Computed values

* CsRbAg2F6 (space group I422): PET-MAD-S 1.6 (machine-learned potential) (remark: doubtful) E_f -2.10 eV per atom
* Hg3ZnSe2Te2 (space group P1, #1), neutral vacant Hg site (Va_Hg) (next to 1 Se and 3 Te), 32-atom cell, from the pure elements: DFT-PBEsol ΔE_f 1.49 eV
* tetragonal tungsten silicide (space group I4/mmm, #139), Al atom occupying a Si lattice site (Al_Si), 1 in 18: DFT-PBE (remark: doubtful: it includes the strain energy of another functional's geometry) energy of substitution 0.13 eV
* hexagonal cadmium(II) telluride, (10-10)-oriented surface, 8.1 Å film: DFT-PBE EA 3.97 eV; vs measured: CdTe (F-43m): electron affinity 4.28 eV (p-type)
* Ti6GaPb (space group P-6m2, #187), neutral Ga-on-Ti antisite defect (Ga_Ti) (site 1 of 2), 24-atom cell, from the pure elements: PET-MAD-S 1.6 (machine-learned potential) ΔE_f -0.04 eV
* WMoGeSi3 (space group P4mm), Re substituting for Mo, 1 in 4: DFT-r2SCAN lattice parameter along the a axis 3.234 angstrom, cell length c 7.898 angstrom, average distance from the dopant site to its 10 nearest neighbors 2.627 angstrom, atomic volume change ΔΩ/Ω_0 -0.357 %
* Co2GeSi (space group P2_1, #4), (100)-oriented surface, 9.1 Å film: rev-vdW-DF2 (remark: doubtful: it includes the strain energy of another functional's geometry) surface energy γ 1.74 J/m^2
* MgZnSSe (space group P3m1, #156), Sb atom occupying a S lattice site (Sb_S) (next to 4 Zn), 1 in 12: DFT-PBE lattice parameter along the a axis 4.051 angstrom, cell length c 20.07 angstrom, average distance from the dopant site to its 4 nearest neighbors 2.616 angstrom, atomic volume change ΔΩ/Ω_0 1.675 %